crystal, symmetry, case, theory, magnetic moment [μ_B/atom]
Y3Ni2MnAl3, P-62m, -, MS-B86bl, 0.37
FePt2Zn, No. 123, "+2.4% biaxial strain parallel to (001), zero out-of-plane strain", BLYP, 0.88
MnCN2, No. 187, cell parameters taken from FeCN2, OFR2, 0.00
CePt2Zn3, No. 191, -2% (0001) biaxial strain, DFT-PBEsol, 0.05
CoNi2Ga, P4/mmm, -, DFT (LDA), 0.47
LiMn3Zn2O8, No. 15, -, PBE+U, 0.71
Cr2HgN, No. 59, -, optB86b-vdW, 0.62
In2CuCrS4, No. 38, -, DFT-PBEsol, 0.59
BaYMn4P4, No. 123, -, DFT-PBEsol, 0.52
KGdTe2, No. 166, [1-100] axis strained uniaxially by +1.5%, ωB97X, 1.75
ZrMn4In, No. 216, all spins aligned parallel, DFT (LDA), 0.00
Ti2Co4InAl, No. 123, -, DFT-PBEsol, 0.19